Calculated properties

A Ga atom (bonded to 3 O and 1 H; to 4 O without the defect; 1.56 Å from the defect) at an O vacancy with one H 2.9 Å away (charge -1; as H on metal; the missing O was bonded to 1 In and 2 Ga; the metals nearest to the vacant site are Ga at 1.4 Å, Ga at 1.6 Å, In at 2.2 Å, Ga at 2.8 Å and Ga at 3.5 Å) in amorphous In-Ga-Zn oxide (In:Ga:Zn = 2:3:1) was studied in DFT-r2SCAN (remark: such values missed their lab check; a learned potential made the glass; metals trap two of the electrons, and in HSE06 such forms are almost never as stable as charge +1), where its ⁷¹Ga NMR quadrupolar coupling parameter C_Q equals -12.9 MHz and its EFG tensor asymmetry equals 0.49.
Within optB86b-vdW, the AbBcA BaCcB → AbBcA CbAaC slide of an α-In₂Se₃-type In₂S₃ bilayer, upper layer fourfold side up, lower fourfold side down (at -2% biaxial strain, sites lettered from the bottom, anions in capitals) (remark: not checked against measurements; a layer's own planes slip at some shifts, so it may keep its form only by symmetry) is found to have a lattice parameter fixed to that of the isolated monolayer at the same strain of 3.805 angstrom, a change in the potential step ΔV = V(vacuum above) − V(vacuum below) of -23.3 mV, a half the magnitude of the change in 2D out-of-plane polarization on switching of 0.103 pC/m and a τ_max for interlayer sliding of 371 MPa.
Within r2SCAN on r2SCAN+rVV10 geometries, one NH3 molecule in vitreous GeO₂ (at one cell's lowest site, centred 2.58 Å from the nearest atom of the undisturbed glass, closest contact N to Ge 2.02 Å) (remark: not checked against measurements; a learned potential made the glass) is found to have a solution energy E_sol (gas-phase reference, negative = bound) of -1.65 eV.
the gas-phase protolysis GeH4 + (CH3)3CNH2 → GeH3NHC(CH3)3 + H2 was studied in PBE0-D3(BJ)//ωB97X-D3(BJ) (remark: the same calculation in ωB97M-V missed its lab check on activation energies), where its enthalpic barrier at 298 K from infinitely separated reactants along the singlet reaction path equals 180.1 kJ/mol.
Nb_Ta at the 1/2⟨111⟩ edge dislocation in cubic tantalum (No. 229) (Burgers vector 1/2⟨111⟩, line along ⟨112⟩, glide plane (110), one defect per 8.0 Å of line) was studied in DFT-PBEsol, where its distance between Nb and its closest neighboring atom at the core equals 2.58 angstrom, its q_Löwdin(Nb) at the dislocation core equals 0.04 e, its distance from the dislocation core center to the most stable site equals 4.3 angstrom and its Voronoi excess volume of its most favourable core site before segregation equals -1.8 %.
Within LAK on r2SCAN geometries, an O atom (bonded to 2 In and 2 Zn; 2.75 Å from the defect) at an O vacancy (charge 0; the missing O was bonded to 1 In and 2 Zn; nearest metals Zn at 1.6 Å, Zn at 1.7 Å, In at 1.8 Å, Zn at 2.8 Å and In at 3.0 Å) in amorphous In-Ga-Zn oxide (In:Ga:Zn = 1:1:4) (remark: such values missed their lab check; a learned potential made the glass) is found to have a ¹⁷O NMR quadrupolar coupling parameter C_Q of 2.74 MHz.
Within r2SCAN+rVV10, Si₂H₆ on the bare InP(110) surface (coverage 0.68 per nm², intact) is found to have a slab deformation energy of 0.02 eV, a deformation energy of the adsorbate of 0.06 eV, an adsorbate-surface interaction energy E_int at the adsorbed geometry of -0.71 eV and an E_ads,nl (nonlocal dispersion part of the adsorption energy) of -0.27 eV.
gaseous BH(NEtMe) (name: (ethylmethylamido)hydridoboron) was studied in G0W0@ωB97X-D3(BJ)//ωB97X-D3(BJ) (remark: not checked against measurements), where its electron binding energy of occupied level 1, numbered downward from the highest with degenerate levels taken together equals 7.7 eV, its electron binding energy of occupied level 2, numbered downward from the highest with degenerate levels taken together equals 10.0 eV, its electron binding energy of occupied level 3, numbered downward from the highest with degenerate levels taken together equals 12.6 eV, its electron binding energy of occupied level 4, numbered downward from the highest with degenerate levels taken together equals 12.7 eV, its electron binding energy of occupied level 5, numbered downward from the highest with degenerate levels taken together equals 12.9 eV and its electron binding energy of occupied level 6, numbered downward from the highest with degenerate levels taken together equals 13.1 eV.
N on Si's site with added H near the interface of nitrided SiO2 on 4H-SiC(11-20) (2.3 Å into the 4H-SiC from interface 1) was studied in HISS (remark: one site in one model; shallow levels aren't counted; the passivant doesn't stay bonded at the defect; includes a wider rearrangement of the stack; its depth differs with its charge), where its stable charge state in the p-type limit (E_F at the top of the 4H-SiC valence band) equals 2 e and its stable charge state for E_F at the 4H-SiC conduction band minimum equals 0.00 e.
the loss of one H atom from adsorbed HCOOH to the Mo(110) surface, leaving HCOO* and H*, at a CO precoverage of 10.7 per nm² (1.12 nm² cell) was studied in harmonic transition-state theory on r2SCAN+rVV10//rev-vdW-DF2 (remark: the same calculation in rev-vdW-DF2 missed its lab check on clean surfaces' barriers; any barrier to entering the layer is left out), where its base-10 logarithm of the reaction probability per incident gas molecule at 300 °C, if not blocked by the layer equals -2.4.
Within r2SCAN ΔSCF, the C_B-Mg_B complex in h-boron nitride (at the measured lattice, charge 0, atom: Mg with 4 N at 1.88 to 2.20 Å, part of the defect) (remark: such values missed their lab check, which had only other elements; the frozen core may make Mg's shifts 10 to 20% too large) is found to have a Mg 2p binding energy minus that of magnesium substituting for boron in charge state -1 of 1.33 eV, an initial-state contribution to the Mg 2p core-level shift relative to substitutional Mg on the B site in charge state -1 of 1.32 eV and a final-state component of the Mg 2p CLS (vs. Mg_B with q = -1) of 0.01 eV.
a ferroelectric Pca2_1 ZrO₂(001) film sandwiched between Ti-terminated TiN(111) electrodes under short-circuit conditions (8 cation planes thick, rock-salt TiN strained to fit the film, abrupt single-domain model, polarization counted from cubic fluorite, with 1/2 O added for each outermost cation at its top interface, polarized away from the top interface) was studied in PBEsol on r2SCAN+rVV10 geometries (remark: not checked against measurements; includes any change in the interface's reconstruction), where its ΔE vs. stoichiometric interface (ref. O₂, 0 K, no correction) equals -5.34 eV per O added.
Within HISS, Zn_Hf defect near the interface between amorphous HfO₂ and the amorphous InGa₃Zn₂O₈ beneath it (1.7 Å into the amorphous HfO2 from interface 1, at a site bonded to 6 O) (remark: one site in one model; a metastable level in HSE06; involves a charge at which the stack's own anions bond to each other; not converged with the cell's size; the same calculation in HSE06 missed its lab check) is found to have a (0/-1) charge transition level above the a-InGa₃Zn₂O₈ VBM of 3.15 eV.
Within DFT-r2SCAN, a Zn atom (bonded to 4 O; 3.80 Å from the defect) at an O vacancy (charge +2; the missing O was bonded to 1 Ga and 2 Zn; nearest metals Zn at 2.0 Å, Ga at 2.0 Å, Zn at 2.2 Å, Ga at 3.2 Å and Zn at 3.2 Å) in amorphous Ga-Zn oxide (Ga:Zn = 1:2) (remark: not checked against measurements; a learned potential made the glass; includes a lasting rearrangement of the glass; without the cell's charged background, about 0.2 eV higher per unit of positive charge; with the core hole its sign may differ) is found to have an initial-state zinc 1s core-electron binding energy minus its mean value in the film without defects of -0.23 eV and an initial-state zinc 1s core-electron binding energy minus that of the same atom without the defect of 0.03 eV.
Within HSE06 on HSE06+D3(BJ) geometries, an S atom (bonded to 3 Mo at 2.35 to 2.36 Å; 3.1 Å from the defect's centre; 1.6 Å into the monolayer MoS2 from the other interface) at an S vacancy (charge +1; spin moment 1 μB; 1.5 Å into the monolayer MoS2 from the interface) in a stack of amorphous HfO₂ film on a monolayer of MoS₂ (remark: one small model of the interface) is found to have a S IAO charge (ground state) of -0.14 e.
Within DFT-HSE06, the As_Si-Nᵢ complex in 4H-silicon carbide (in its lowest form at each charge) (remark: not checked against measurements) is found to have a lowest principal value of the elastic dipole tensor for q = +1, E_F = E_VBM (positive = expansive) of 9.4 eV, a P_2 (principal elastic dipole components ordered P_1 ≤ P_2 ≤ P_3, positive = expansive), q = +1, E_F = E_VBM of 12.3 eV and a largest eigenvalue of the defect force-dipole tensor at charge +1, with the Fermi level at the valence band edge (positive when the defect expands the lattice) of 35.3 eV.
Within r2SCAN+rVV10, the reaction F* + H* → HF(g) (recombinative desorption) at facing atoms of two dimer rows (Si-F and Ge-H) on otherwise H-covered Si(001)-2×1 (2.36 nm² cell) is found to have a zero-point energy correction to the activation energy of -0.07 eV.
Within r2SCAN+rVV10, the band of the Si-O stretch of OH bonded to Hf and Si (mixed with the torsion of OH bonded to Si; 2 modes per cell) at the reacting site before the step Hf-O-H* + GaMe3 → Hf-O-GaMe2* + CH4 (earlier: HfCl4 binds at O-H and loses Cl as HCl, then H2O replaces the grafted group's Cl with OH, releasing HCl (three times)) on α-cristobalite SiO2(101) with 4.9 single silanols per nm² (1.6 nm² cell) is found to have a ⟨d⟩ of the stretching bonds of 1.668 angstrom, a Cartesian interatomic force constant along the bond of 19.9 eV/Å² and a portion of the band attributable to the stated motion of 47 %.
The etch step ClF3(g) → ClF (near the surface, with no covalent bond to it) + F (on 1 Hf) + F (on 1 O) (ClF3 breaking its Cl-F bond) on a-HfO₂ surface, no adsorbates (1.19 nm² cell) was studied in RPBE//r2SCAN+rVV10 (remark: not checked against measurements; one patch of a glass that a learned potential made), where its net energy change ΔE from infinitely separated reactants to the lowest-energy product structure found for the same dissociation (whether or not bonded as in the equation) equals -1.95 eV.
Within r2SCAN with a full core hole, the O atom (of those within 4 Å) whose 1s level changes most at an O vacancy (charge 0) in amorphous ternary oxide containing indium and gallium in a mole ratio of 3 to 1 (remark: such values missed their lab check; a learned potential made the glass; some sites may ionize in a larger cell; some sites aren't minima in HSE06; some sites include a lasting rearrangement of the glass) is found to have an average O K-edge XAS onset for the 3 atoms with 3 In and 1 Ga nearest neighbors (σ_abs = 0.25 Mb, 1 eV broadening, calibrated against the measured peak of ZnO) of 531.69 eV, a mean O K-edge absorption onset over the 5 sites bonded to 4 In (cross-section threshold 0.25 Mb, 1 eV broadening, calibrated to the measured ZnO peak) of 531.18 eV, an average O K-edge XAS onset for the 3 atoms with 1 In and 2 Ga nearest neighbors (σ_abs = 0.25 Mb, 1 eV broadening, calibrated against the measured peak of ZnO) of 531.83 eV, an O K-edge XAS centroid (528–548 eV, 1 eV broadening, calibrated to the measured ZnO peak, averaged over 28 sites) of 538.32 eV and a center of gravity of the O K-edge absorption spectrum between 528 and 548 eV (broadened by 1 eV, calibrated against the measured peak of ZnO, lowest of 28 sites) of 537.62 eV.
A Ga atom (bonded to 4 O; 3.66 Å from the defect) at an O vacancy holding two H (charge 0; as two H on metals; the missing O was bonded to 3 Ga; nearest metals Ga at 1.7 Å, Ga at 2.1 Å, Ga at 2.9 Å, Ga at 3.2 Å and Ga at 3.5 Å) in amorphous-phase Ga₂O₃ was studied in DFT-r2SCAN (remark: such values missed their lab check; a learned potential made the glass), where its ⁷¹Ga NMR quadrupolar coupling parameter C_Q equals -24.1 MHz and its EFG tensor asymmetry equals 0.34.
Within DFT-PBEsol, GaN, layered hexagonal, buckling suppressed by constraint, cation-site dopants Ca (16.7%) and Si (16.7%) (clamped to the wurtzite phase's (0001) plane at +2% biaxial strain, one quasi-random Ga32Ca8Si8N48 cell) (remark: not checked against measurements) is found to have a total energy relative to the wurtzite-structure film of 395.5 meV per formula unit.
non-polar orthorhombic (Pbcn) ZrO2 with N on 3.12% of the anion sites and Cl on 3.12% of the anion sites (stress-free, Zr32O60N2Cl2 cell) was studied in DFT-r2SCAN (remark: not checked against measurements), where its ΔE relative to the polar Pca2_1 phase equals 28.3 meV per formula unit.
Within PBE0-D3(BJ) on r2SCAN+rVV10 geometries, the reaction Ge-Se + NH3 → Ge-NH2 + H-Se of one molecule with one Ge-Se bond in vitreous GeSe₂ (at one 2.35 Å bond picked as typical, with the attacked Ge bonded to 4 Se, and the leaving Se to 2 Ge at an angle of 107° to the bond) (remark: barely checked against measurements; a learned potential made the glass; probably about 0.2 eV too low, to judge by coupled cluster on molecules; the highest of 2 saddles) is found to have an energy of the transition state with respect to the separated reactants (free molecule and glass) of 1.24 eV and an energy barrier relative to the most stable pre-reaction complex at the bond of 1.40 eV.